First-principles data

amorphous SiO2 with 4.1 OH per nm², reaction O-H* + GaMe3 → O-GaMe2* + CH4 (GaMe3 = trimethylgallium), 1.45 nm² cell, gas at 10 Pa by transition-state theory on ωB97M-V//r2SCAN+rVV10 (remark: r2SCAN+rVV10 missed its lab check on sticking probabilities; one patch of a glass that a learned potential made; the slab has a lower form) -> Arrhenius activation energy at 250 °C, relative to the adsorbed state 0.46 eV, log10 of the forward rate constant from the adsorbed state (s⁻¹) at 250 °C 8.2, log10 of the backward rate constant (s⁻¹) at 250 °C -3.0, log10 of the reaction probability per impingement at T = 250 °C -3.1